Calculated properties

a-SiO_x with x = 1.5 (simulation cell: Si44O66), reaction Si-O + H2 → Si-H + H-O of one molecule with one Si-O bond, one bond chosen as representative, 1.6 Å long, coordination 4 O at the attacked Si and 2 Si at the leaving O, angle at that O 156°; r²SCAN+rVV10 (remark: this method missed its lab check on reaction energies; the glass is a bond-switching model; the attacked bond doesn't fully break); G(products) − G(reactants) at 25 °C with each gas at 1 bar 2.14 eV; G(products) − G(reactants) at 400 °C with each gas at 1 bar 2.63 eV; G(products) − G(reactants) at 900 °C with each gas at 1 bar 3.30 eV